compound  symmetry  case  method  remark  result  experiment
Ti-W-Al compound Ti2WAl3  No. 164  -  LDA  -  energy of formation -0.3 eV per atom  -
Ni2CuSb  Fm-3m  -  LDA  -  volume 13 Å³ per atom  -
ordered Mg0.5Zn0.5S  No. 156  at 2 gigapascals  r²SCAN  -  theoretical smallest direct gap 3.180 eV  -
HfS3 (hafnium sulfide)  No. 11  under uniaxial strain of +3% in the [100] direction, other dimensions fixed  r2SCAN+D3(BJ)  without LO-TO splitting  top optical phonon 535 cm⁻¹  unstrained HfS3 (ZrSe3 type, P21/m): highest zone-centre phonon = 525 cm⁻¹ (Bu mode, S-S pair stretch, infrared transmission)
W2MoC2Si  Cm  -  PBEsol  without LO-TO splitting  top optical phonon 653 cm⁻¹  -
ordered Sc0.5Ga0.5N  No. 8  -2% [010] uniaxial strain  r²SCAN  -  theoretical band gap 2.5 eV  -
Mg-Ni-Ga compound Mg4NiGa  No. 97  -  vdW-DF3-opt1  -  density of states within about 0.2 eV of the Fermi level 0.383 states/eV per atom  -
Ta3C2As  No. 194  -  PBEsol  -  energy of formation -0.6 eV per atom  -
In5SnBi3Te (indium tin bismuth telluride)  No. 1  -  PBEsol  -  shear modulus (Hill average) 14.66 GPa; Young's modulus (Hill average) 38.65 GPa; highest zone-centre vibration of the computed cell 176.3 cm⁻¹; Poisson's ratio (Hill average) 0.318; longitudinal speed of sound in a polycrystal 2.912 km/s; transverse speed of sound in a polycrystal 1.504 km/s  -
Mn-Ir-Al compound MnIr3Al2  No. 164  -  PBEsol+DMFT  -  largest lasting moment of a d shell in the paramagnet 3.713 μB; largest instantaneous moment of a d shell 3.853 μB  -
KGaH (potassium gallium hydride)  No. 166  -  r²SCAN  -  volume 22 Å³ per atom  -
La-Al-Pb compound La2AlPb  No. 38  -  MACE-MPA-0 (machine-learned potential)  -  lowest optical phonon at the zone centre (negative if imaginary) 60.43 cm⁻¹  -
Zr-Ag-Ga compound ZrAgGa  No. 107  -  MACE-MPA-0 (machine-learned potential)  -  energy of formation -0.3 eV per atom  -
TeSO6  No. 148  -  r²SCAN  -  volume 9 Å³ per atom  -
Sc2Si (scandium silicide)  No. 63  lattice fixed to that of Y2Si  r²SCAN  -  density of states within about 0.2 eV of the Fermi level 0.639 states/eV per atom; Drude plasma energy (mean over directions) 1.647 eV; resistivity times mean free path, ρλ (mean over directions) 42.96 10⁻¹⁶ Ω m²  -
Nb-W-Au compound NbW2Au3  No. 123  -  r²SCAN  -  density 17.54 g/cm³; mean distance to the nearest neighbour 2.765 Å; lattice constant a 2.765 Å; lattice constant c 13.02 Å; mean distance from the Au site to its 12 nearest neighbours 2.869 Å  -
MgCdRh2Ge  Cm  -  r²SCAN  -  density 8.003 g/cm³; mean distance to the nearest neighbour 2.556 Å; mean distance from Mg to its 6 nearest neighbours 2.835 Å; mean distance from Cd to its 6 nearest neighbours 2.833 Å  -
Ca2P2O7  C2/m  -  optB88-vdW  -  energy of formation -2.9 eV per atom  Ca2P2O7 (phase not stated): formation enthalpy = -3333.4 kJ/mol (298 K)
Co-Cu-Pt compound CoCuPt8  No. 65  -  PBEsol  -  energy of formation 0.0 eV per atom  -
Ca-Zn-Al compound Ca2Zn3Al  No. 8  -  PET-OMAD-S (machine-learned potential)  -  energy of formation -0.3 eV per atom  -
ordered Cd0.75Zn0.25Se  No. 121  -  r²SCAN  -  volume 27 Å³ per atom  -
CaMg2Ga2  I4/mmm  -  HSE12s  -  density of states within about 0.2 eV of the Fermi level 0.395 states/eV per atom  -
K5AuP2 (potassium gold phosphide)  No. 166  -  PBEsol  doubtful  hole mass (harmonic mean over directions) 2.198 m_e  -
Li2CaPbBr6 (lithium calcium lead bromide)  No. 146  -  PBEsol  -  mean electron mass 0.96 electron masses  -
LiN3 (lithium nitride)  No. 12  -  vdW-DF2  -  volume 11 Å³ per atom  -
Au3BiSe4 (gold bismuth selenide)  No. 12  lattice fixed to that of Ag3BiSe4  PET-OMAD-S (machine-learned potential)  -  lowest optical phonon at the zone centre (negative if imaginary) -94.20 cm⁻¹  -
InS (indium sulfide)  No. 194  -  LDA  -  lowest optical phonon at the zone centre (negative if imaginary) 23.64 cm⁻¹  -
PbCoCu2O4 (lead cobalt copper oxide)  No. 123  -  mTASK  -  density of states within about 0.2 eV of the Fermi level 0.246 states/eV per atom; spin polarisation near the Fermi level 43.38 %; largest spin moment on one atom 2.240 μB  -
Ca2SnTe3 (calcium tin telluride)  No. 71  -  WC  -  theoretical smallest direct gap 1.191 eV  -
Hf-Ru-Co compound Hf4RuCo  No. 97  -  PET-OMat-S (machine-learned potential)  -  lowest optical phonon at the zone centre (negative if imaginary) 57.41 cm⁻¹  -
ordered Mo0.25W0.75  No. 71  +2% (010) biaxial strain  HSEsol  -  density of states within about 0.2 eV of the Fermi level 0.346 states/eV per atom; mean Fermi velocity 8.553 10⁵ m/s; energy relative to the unstrained cell 22.08 meV/atom; mean in-plane stress, positive in tension 11.05 GPa  -
TaWN (tantalum tungsten nitride)  No. 157  -  r²SCAN  -  resistivity at 300 K 60 μΩ cm  -